First-principles data

Ag2CuVTe4 (P-42m) | PBEsol | harmonic average of the effective mass of holes over crystal directions: 0.492 mₑ | Hill shear modulus: 11.69 GPa | Young's modulus E in the Hill approximation: 30.37 GPa | elastic stiffness coefficient c11: 44.26 GPa | elastic stiffness coefficient c12: 14.14 GPa | elastic stiffness coefficient c13: 15.60 GPa
CsCdBiBr₆ (P312, No. 149) | r2SCAN+D3(BJ) (remark: doubtful) | harmonic average of the effective mass of holes over crystal directions: 8.108 mₑ
In₅GaP₅As (P3m1, No. 156) | TASK | harmonic average of the effective mass of holes over crystal directions: 0.241 mₑ
BaMg₃SnN₄ (Cm, No. 8) | SCAN (remark: doubtful) | harmonic average of the effective mass of holes over crystal directions: 1.050 mₑ
CdSnO3 (R3c) | SCAN | harmonic average of the effective mass of holes over crystal directions: 2.136 mₑ
PbAg₂Se₂ (P-3m1, No. 164) | r2SCAN (remark: doubtful) | harmonic average of the effective mass of holes over crystal directions: 0.771 mₑ
CaYCuS₃ (C2/m, No. 12) | r2SCAN (remark: doubtful) | harmonic average of the effective mass of holes over crystal directions: 0.600 mₑ
ZnSc4As4S (R3m) | LDA | harmonic average of the effective mass of holes over crystal directions: 2.032 mₑ